Calculated properties

Calculations on rhombohedral NaNp₃O₁₂Rb₂ (R-3m, No. 166) with r2SCAN shifted to the HSE06 gap yield a calculated absorption edge offset above E_g of 0.30 eV, a photon energy at which the direct absorption coefficient reaches 10 μm⁻¹ of 3.28 eV, an α_dir(589 nm) of 0.00 per μm and a theoretical maximum power conversion efficiency of a 0.5 μm thick solar cell from direct absorption of 4.9 %. Calculations on monoclinic Cs₂I₆InV (C2/m, No. 12) with r2SCAN+U+rVV10 shifted to the HSE06 gap yield a calculated absorption edge offset above E_g of 0.05 eV, a photon energy at which the direct absorption coefficient reaches 10 μm⁻¹ of 1.40 eV, an α_dir(589 nm) of 12 per μm and a theoretical maximum power conversion efficiency of a 0.5 μm thick solar cell from direct absorption of 26.5 %. With r2SCAN+rVV10 shifted to the HSE06 gap, we obtain for orthorhombic CsCuGd₂S₃Te (Cmcm, No. 63) a calculated absorption edge offset above E_g of 0.63 eV, a photon energy at which the direct absorption coefficient reaches 10 μm⁻¹ of 3.13 eV, an α_dir(589 nm) of 0.00 per μm and a theoretical maximum power conversion efficiency of a 0.5 μm thick solar cell from direct absorption of 7.3 %. Calculations on monoclinic Bi₂CeSe₆Tl₃ (C2/m, No. 12) with r2SCAN+rVV10 shifted to the HSE06 gap yield a calculated absorption edge offset above E_g of 1.54 eV, a photon energy at which the direct absorption coefficient reaches 10 μm⁻¹ of 3.08 eV, an α_dir(589 nm) of 0.33 per μm and a theoretical maximum power conversion efficiency of a 0.5 μm thick solar cell from direct absorption of 6.3 %. Calculations on monoclinic C₈H₆Cu₂I₂N₂ (P2₁/c, No. 14) with r2SCAN+rVV10 shifted to the HSE06 gap yield a calculated absorption edge offset above E_g of 0.08 eV, a photon energy at which the direct absorption coefficient reaches 10 μm⁻¹ of 2.13 eV, an α_dir(589 nm) of 8.4 per μm and a theoretical maximum power conversion efficiency of a 0.5 μm thick solar cell from direct absorption of 24.6 %. Calculations on monoclinic F₇K₂Te (C2/c, No. 15) with r2SCAN shifted to the HSE06 gap yield a calculated absorption edge offset above E_g of 0.10 eV, a photon energy at which the direct absorption coefficient reaches 10 μm⁻¹ of 1.70 eV, an α_dir(589 nm) of 0.00 per μm and a theoretical maximum power conversion efficiency of a 0.5 μm thick solar cell from direct absorption of 5.1 %. With r2SCAN shifted to the HSE06 gap, we obtain for monoclinic As₆BaPt₄ (C2/c, No. 15) a calculated absorption edge offset above E_g of 0.30 eV, a photon energy at which the direct absorption coefficient reaches 10 μm⁻¹ of 1.48 eV, an α_dir(589 nm) of 34 per μm and a theoretical maximum power conversion efficiency of a 0.5 μm thick solar cell from direct absorption of 15.3 %. With r2SCAN shifted to the HSE06 gap, we obtain for Cs4Pu3O10 (Amm2) a calculated absorption edge offset above E_g of 0.42 eV, a photon energy at which the direct absorption coefficient reaches 10 μm⁻¹ of 2.56 eV, an α_dir(589 nm) of 0.30 per μm and a theoretical maximum power conversion efficiency of a 0.5 μm thick solar cell from direct absorption of 15.0 %. Calculations on orthorhombic FrNa₂P (Pmmn, No. 59) with r2SCAN+rVV10 shifted to the HSE06 gap yield a calculated absorption edge offset above E_g of 0.30 eV, a photon energy at which the direct absorption coefficient reaches 10 μm⁻¹ of 1.99 eV, an α_dir(589 nm) of 12 per μm and a theoretical maximum power conversion efficiency of a 0.5 μm thick solar cell from direct absorption of 17.8 %. Calculations on orthorhombic rhodium vanadate (Cmcm, No. 63) with r2SCAN shifted to the HSE06 gap yield a calculated absorption edge offset above E_g of 0.80 eV, a photon energy at which the direct absorption coefficient reaches 10 μm⁻¹ of 3.26 eV, an α_dir(589 nm) of 0.00 per μm and a theoretical maximum power conversion efficiency of a 0.5 μm thick solar cell from direct absorption of 6.9 %. Calculations on trigonal Cl₆RuTlZn (P312, No. 149) with r2SCAN+rVV10 shifted to the HSE06 gap yield a calculated absorption edge offset above E_g of 0.00 eV, a photon energy at which the direct absorption coefficient reaches 10 μm⁻¹ of 2.10 eV, an α_dir(589 nm) of 10 per μm and a theoretical maximum power conversion efficiency of a 0.5 μm thick solar cell from direct absorption of 19.9 %. Calculations on C14H24Br3CoN4 (P-1) with r2SCAN+rVV10 shifted to the HSE06 gap yield a calculated absorption edge offset above E_g of 0.11 eV, a photon energy at which the direct absorption coefficient reaches 10 μm⁻¹ of 2.64 eV, an α_dir(589 nm) of 0.00 per μm and a theoretical maximum power conversion efficiency of a 0.5 μm thick solar cell from direct absorption of 10.4 %. Calculations on CsLiRuCl6 (P312) with r2SCAN+rVV10 shifted to the HSE06 gap yield a calculated absorption edge offset above E_g of 0.06 eV, a photon energy at which the direct absorption coefficient reaches 10 μm⁻¹ of 1.86 eV, an α_dir(589 nm) of 3.3 per μm and a theoretical maximum power conversion efficiency of a 0.5 μm thick solar cell from direct absorption of 12.0 %. With r2SCAN+rVV10 shifted to the HSE06 gap, we obtain for monoclinic C₁₂H₁₁N₃O₄ (P2₁, No. 4) a calculated absorption edge offset above E_g of 0.08 eV, a photon energy at which the direct absorption coefficient reaches 10 μm⁻¹ of 3.92 eV, an α_dir(589 nm) of 0.00 per μm and a theoretical maximum power conversion efficiency of a 0.5 μm thick solar cell from direct absorption of 5.0 %. With r2SCAN+rVV10 shifted to the HSE06 gap, we obtain for trigonal AgBr₆KTi (P-31c, No. 163) a calculated absorption edge offset above E_g of 0.02 eV, a photon energy at which the direct absorption coefficient reaches 10 μm⁻¹ of 2.19 eV, an α_dir(589 nm) of 1.6 per μm and a theoretical maximum power conversion efficiency of a 0.5 μm thick solar cell from direct absorption of 16.1 %. Calculations on monoclinic Nd₂PrSe₆Tl₃ (C2/m, No. 12) with r2SCAN+rVV10 shifted to the HSE06 gap (remark: 4f levels left out) yield a calculated absorption edge offset above E_g of 0.95 eV, a photon energy at which the direct absorption coefficient reaches 10 μm⁻¹ of 3.37 eV, an α_dir(589 nm) of 0.00 per μm and a theoretical maximum power conversion efficiency of a 0.5 μm thick solar cell from direct absorption of 6.0 %.